Simulation summary

compound  space group  theory  remark  ΔEf [eV atom⁻¹]
LiTaF6  Fm-3m  DFT-HSE06  -  -3.39
CrCo3  No. 221  LAK  -  0.68
Fr2Rb3KH6  No. 8  DFT-PBEsol  -  -0.16
Zn2GeSiN4  No. 82  PBEsol+D3(BJ)  doubtful: it includes the strain energy of another functional's geometry  -0.64